crystal	symmetry	functional	Os-site μ_spin magnitude (incl. SOC) [μB]
Ag2OsCl6	R-3	r2SCAN+rVV10	1.02